formation of CHC* and adsorbed atomic carbon from CCHC* on rhodium (211) precovered with O at an areal density of 19.7 at./nm², 1.07 nm² surface supercell; rev-vdW-DF2 (remark: this method missed its lab check on clean surfaces' barriers; the surface itself rearranges; may include a further rebuilding of the surface); TS energy shift, covered minus clean surface, gas-referenced 3.42 eV
dissociation of adsorbed Ni(CH2CHCH2)2 into adsorbed Ni(CH2CHCH2)(CH2CCH2) and adsorbed H on Ni-terminated δ-Ni2Si(100), axes ordered b < a < c, at a N(CH3)2 precoverage of 2.9 nm⁻², 1.05 nm² surface supercell; RPBE//rev-vdW-DF2 (remark: the layer rearranges into a higher form than its reference, and a lower one may exist; it binds differently on the clean surface); TS energy shift, covered minus clean surface, gas-referenced 2.07 eV
Al(CH3)2Cl(ads) → Al(CH3)2(ads) + Cl(ads) on Al3Ta(110) (Al termination, Br precoverage 7.2 nm⁻²), 1.4 nm² surface supercell; optB88-vdW//rev-vdW-DF2 (remark: the same calculation in rev-vdW-DF2 missed its lab check on clean surfaces' barriers; the layer has a lower arrangement that the search missed; the surface itself rearranges; counts from the reactant's rearranged layer; may include a further rebuilding of the surface; the clean surface was searched harder than the layer; it binds differently on the clean surface; the clean surface's value is doubtful); TS energy shift, covered minus clean surface, gas-referenced 0.81 eV
the reaction SiH3N(CH3)2* → SiH2N(CH3)2* + H* on Si-terminated NiSi2(111) precovered with 8.7 Cl per nm², 1.15 nm² cell; rev-vdW-DF2 (remark: this method missed its lab check on clean surfaces' barriers; the surface itself rearranges; the layer rearranges into a higher form than its reference, and a lower one may exist; it binds differently on the clean surface); TS energy shift, covered minus clean surface, gas-referenced 1.61 eV
the reaction WOF4* → WOF3* + F* on Si-terminated tetragonal WSi2(112) precovered with 4.8 CH3 per nm², 1.24 nm² cell; optB88-vdW//rev-vdW-DF2 (remark: the same calculation in rev-vdW-DF2 missed its lab check on clean surfaces' barriers; the layer rearranges into a higher form than its reference, and a lower one may exist; it binds differently on the clean surface; the clean surface's value is doubtful); TS energy shift, covered minus clean surface, gas-referenced 1.27 eV
the reaction Si3H8* → SiH3SiH2SiH2* + H* on Si-terminated Mo3Si(110) precovered with 8.9 Cl per nm², 1.35 nm² cell; optB88-vdW//rev-vdW-DF2 (remark: the same calculation in rev-vdW-DF2 missed its lab check on clean surfaces' barriers; the barrier may be too high, as the path starts above the reactants' lowest state; the saddle has no imaginary mode on a rigid slab; the layer rearranges into a higher form than its reference, and a lower one may exist; the barrier may be too low, as DFT didn't follow the whole path; it binds differently on the clean surface); TS energy shift, covered minus clean surface, gas-referenced 3.02 eV
the reaction Al(C2H5)3* → Al(C2H5)2* + C2H5* on Al-terminated RuAl(100) precovered with 11.2 F per nm², 1.07 nm² cell; rev-vdW-DF2 (remark: this method missed its lab check on clean surfaces' barriers; the layer rearranges into a higher form than its reference, and a lower one may exist; it binds differently on the clean surface); TS energy shift, covered minus clean surface, gas-referenced -0.50 eV
the reaction HCHO* → CH2* + O* on Mo(110) precovered with 2.3 (Cp) per nm², 1.75 nm² cell; RPBE//rev-vdW-DF2 (remark: the clean surface's cell may differ in width); TS energy shift, covered minus clean surface, gas-referenced 0.32 eV
reaction Ir(C2H4)2(acac)* → Ir(C2H4)(acac)* + C2H4* on Ir(111) precovered with 7.4 Si per nm², 1.61 nm² cell, acac: acetylacetonate; r2SCAN+rVV10//rev-vdW-DF2 (remark: the same calculation in rev-vdW-DF2 missed its lab check on clean surfaces' barriers; the surface itself rearranges; the clean surface's value is doubtful; it binds differently on the clean surface); TS energy shift, covered minus clean surface, gas-referenced -0.13 eV
reaction SiH3N(CH3)2* → N(CH3)2* + SiH3* on Si-terminated tetragonal MoSi2(112) precovered with 4.0 N(CH3)2 per nm², 1.24 nm² surface supercell; RPBE//rev-vdW-DF2 (remark: the surface itself rearranges; DFT didn't follow the whole path; it binds differently on the clean surface); TS energy shift, covered minus clean surface, gas-referenced 3.39 eV
CH3CH2OH* → CH3CHOH* + H* step on the (0001) facet of Ru precovered with 1.3 hfac per nm², 1.59 nm² cell, hfac: hexafluoroacetylacetonate; rev-vdW-DF2 (remark: this method missed its lab check on clean surfaces' barriers; the clean surface's cell may differ in width); TS energy shift, covered minus clean surface, gas-referenced -0.29 eV
AlCl3* → AlCl2* + Cl* on the Al-terminated Al3Ti(110) surface with 8.6 CH3/nm² preadsorbed, 1.4 nm² surface supercell; r2SCAN+rVV10//rev-vdW-DF2 (remark: the same calculation in rev-vdW-DF2 missed its lab check on clean surfaces' barriers; the layer has a lower arrangement that the search missed; the barrier may be far too high, as the path may not begin at the reactant's lowest pose; the surface itself rearranges; counts from the reactant's rearranged layer; the top may be too high, as its layer is in a higher form than the reactant's; the layer is metastable; only an estimate, as no saddle converged; it binds differently on the clean surface); TS energy shift, covered minus clean surface, gas-referenced 2.95 eV
Al(CH3)3_ads → Al(CH3)2_ads + CH3_ads on CuAl2(001) (θ phase, Al termination, 6.8 preadsorbed I/nm²), 1.46 nm² surface supercell; r2SCAN+rVV10//rev-vdW-DF2 (remark: the same calculation in rev-vdW-DF2 missed its lab check on clean surfaces' barriers; the surface itself rearranges; the layer rearranges into a higher form than its reference, and a lower one may exist; only an estimate, as no saddle converged; it binds differently on the clean surface); TS energy shift, covered minus clean surface, gas-referenced 1.37 eV
the reaction Co(iPr-amd)2* → Co(CH3CH(CH2)NC(CH3)NCH(CH3)CH3)(iPr-amd)* + H* on Co/Si-terminated CoSi(100) precovered with 20.5 Co per nm², 1.56 nm² cell, iPr-amd: N,N'-diisopropylacetamidinate; RPBE//rev-vdW-DF2 (remark: may include the slab's own magnetism; the clean surface was searched harder than the layer; may be bound too weakly, as this method favours another spin); TS energy shift, covered minus clean surface, gas-referenced -0.02 eV
surface reaction SiH2Cl2* → SiH2Cl* + Cl* over NiSi(111) (Ni/Si termination) at an iPr-amd coverage of 1.3 per nm², 1.54 nm² cell, iPr-amd: N,N'-diisopropylacetamidinate; rev-vdW-DF2 (remark: this method missed its lab check on clean surfaces' barriers; the clean surface's cell may differ in width; the clean surface's value is doubtful; it binds differently on the clean surface); TS energy shift, covered minus clean surface, gas-referenced 0.09 eV
the reaction Si2H6* → 2 SiH3* on Si-terminated NbSi2(10-12) precovered with 13.7 Si per nm², 1.53 nm² cell; optB88-vdW//rev-vdW-DF2 (remark: the same calculation in rev-vdW-DF2 missed its lab check on clean surfaces' barriers; the layer has a lower arrangement that the search missed; it binds differently on the clean surface; the clean surface's value is doubtful); TS energy shift, covered minus clean surface, gas-referenced 1.04 eV